Computed values

Within HSE06 on r²SCAN geometries, Au on Si's site at the 90° Shockley partial in Si (Fd-3m) (Burgers vector 1/6⟨112⟩, line along ⟨110⟩, glide plane (111), core structure: glide set, with the double-period reconstruction, one defect per 15.4 Å of line) (remark: the same calculation in r2SCAN missed its lab check) is found to have a binding energy to the dislocation (positive if they attract, charge +1) of 1.10 eV, a binding energy to the dislocation (positive if they attract, charge 0) of 1.17 eV and a binding energy to the dislocation (positive if they attract, charge -1) of 1.55 eV.